First-principles data

optB88-vdW//rev-vdW-DF2 gives the elementary step N2H4* → 2 NH2* over Ru(0001) in the presence of 2.5 coadsorbed acac ligands per nm² (1.59 nm² cell, acac: acetylacetonate) (remark: the same calculation in rev-vdW-DF2 missed its lab check on clean surfaces' barriers) a reaction barrier measured from the adsorbed reactant of 0.63 eV and a reverse Ea relative to isolated adsorbed products of 1.67 eV.

optB88-vdW//rev-vdW-DF2 gives the dissociation of adsorbed CO2 into adsorbed CO and O on Mo(110) (remark: the same calculation in rev-vdW-DF2 missed its lab check) a reaction barrier measured from the adsorbed reactant of 0.24 eV and a transition-state energy relative to the gas-phase reactant of -1.30 eV.